First-principles data

formula, space group, case, theory, remark, result, expt.
1T-GeTe2, P-3m1, -, "r2SCAN+D4, for the best-conducting or the mean polarisation", above a zero of ε1 at 1.95 eV that is too damped to count, energy of the lowest plasmon for the best-conducting or the mean polarisation 17.64 eV, -
B2O3-II, -, temperature: 300, DFT-r2SCAN, -, lattice thermal conductivity along c at 300 K by the Boltzmann equation in r2SCAN 113.41 W/(m K), B2O3 (amorphous): thermal conductivity 0.58 W/(m K) (300 K)
Si4BC4P, R3m, "temperature: 300, grain: 20", r2SCAN+rVV10, -, lattice thermal conductivity along c at 300 K by the Boltzmann equation in r2SCAN 233.97 W/(m K), -
NiIr2O6 (nickel iridium oxide), P42/mnm, -, DFT-r2SCAN, the magnetic order is undecided, largest atomic moment 1.43 μB; magnetisation 0.21 T; size of the spin polarisation at Fermi level 55 %; lead of parallel spins over the best other order 16 meV per magnetic atom, -
CsTaTe3 (cesium tantalum telluride), P63/mmc, -, r2SCAN+rVV10, -, bulk modulus 22 GPa, -
TcMo4SiB2, Fmm2, -, DFT-r2SCAN, -, "spread of the superconducting gap over the Fermi surface in r2SCAN, with any correction for spin-orbit coupling 40 %; London penetration depth without defects in r2SCAN, with any correction for spin-orbit coupling 66 nm; coherence length without defects in r2SCAN, with any correction for spin-orbit coupling 19 nm; product of λ and the phonons' mean square energy in r2SCAN, with any correction for spin-orbit coupling 623 meV²; logarithmic mean energy of the phonons that couple in r2SCAN, with any correction for spin-orbit coupling 20.6 meV", -
W5Mo4Re3C12 (tungsten molybdenum rhenium carbide), Amm2, -, DFT-r2SCAN, -, shear modulus 297 GPa; Young's modulus 715 GPa, -
Cu2HgO2 (copper mercury oxide), P41212, -, DFT-HSE06, -, formation energy -0.4 eV/atom, -
Cs2Au2Cd, Immm, -, r2SCAN+rVV10, -, calculated band gap 0.0 eV, -
Ca2C3 (calcium carbide), I-43d, -, DFT-r2SCAN, -, transmittance of daylight through a film 10 nm thick 89 %; plasmonic quality −ε1/ε2 at 633 nm 0.88; reflectance at 633 nm 54 %; contrast of the reflectance between polarisations at 633 nm 0 points, -
Ni4Si3P, Pm, -, DFT-r2SCAN, -, shear modulus 84 GPa; Young's modulus 217 GPa, -
intermetallic Nd7Th, Fm-3m, -, r2SCAN+rVV10, -, density 7.54 g/cm³; energy above competing phases 31 meV/atom; states at Fermi level 1.16 per eV per atom, -
Sr4PbO5 (strontium lead oxide), I4, -, DFT-r2SCAN, -, volume 17 Å³/atom, -
Na7C8S3, Pmm2, -, DFT-r2SCAN, -, net magnetic moment 0.0 μB/atom, -
K5Cu7O6, Immm, temperature: 300, "Boltzmann equation in PET-MAD, on a structure that the potential relaxed and DFT didn't", -, share of the lattice thermal conductivity that is tunnelling between modes at 300 K by the Boltzmann equation in a learned potential 30.72 %; share of the heat-carrying phonons' scattering that is by four-phonon collisions at 300 K by the Boltzmann equation in a learned potential 13.5 %; free path beyond which half of the heat is carried at 300 K by the Boltzmann equation in a learned potential 10.8 nm; lattice thermal conductivity along a at 300 K by the Boltzmann equation in a learned potential 0.92 W/(m K); lattice thermal conductivity along b at 300 K by the Boltzmann equation in a learned potential 0.63 W/(m K); lattice thermal conductivity along c at 300 K by the Boltzmann equation in a learned potential 0.65 W/(m K), -
MnTcO3 (manganese technetium oxide), Pnma, -, "r2SCAN+U with independent particles and r2SCAN+U's gap, where absorption reaches 1 per μm", 0.50 eV above the gap, photon energy at which absorption reaches 1 per μm 1.38 eV, -
MnTi2O5 (manganese titanium oxide), Cmcm, (001) surface plane, r2SCAN+U, -, surface energy 0.9 J/m2, -
CuHg2GaTe4 (copper mercury gallium telluride), P-42m, -, r2SCAN+rVV10, -, shear modulus 18 GPa; Young's modulus 49 GPa, -
MnTi3Cl8 (manganese titanium chloride), P-3m1, -, r2SCAN+U+rVV10, -, volume 23 Å³/atom, -
BAsO3, R3, -, r2SCAN+rVV10, -, formation energy -1.9 eV/atom, -
intermetallic Li3NiIr5Zn, Cm, -, DFT-r2SCAN, -, density 13.91 g/cm³; cohesive energy 4.84 eV/atom; states at Fermi level 0.526 per eV per atom, -
Ag2AuGe2Si3P6, I-42m, -, DFT-r2SCAN, -, calculated band gap 0.6 eV, -
Mg2TeSe, P63/mmc, start: r²SCAN, G0W0 from r2SCAN, -, least direct gap by G0W0 from r2SCAN 2.87 eV; excess of the least direct gap over the band gap by G0W0 from r2SCAN 0.59 eV, -
BaFeN3 (barium iron nitride), Cmcm, -, DFT-HSE06, -, calculated least direct gap 1.73 eV, -